DFT results

VMnYSi₂ [I-4m2]
functional: PBEsol+DMFT
calculated bandgap: 0.00 eV

HgCu₂SiS₃Se(010) surface [Cm], 3.9 Å film
functional: HSE06
calculated bandgap: 2.24 eV

Pt₂Ni₂GeTi [P4mm]
functional: HSE06
calculated bandgap: 0.00 eV

Ga₃CoHf₃(100) surface [C2/m], 9.3 Å film
functional: r²SCAN
calculated bandgap: 0.00 eV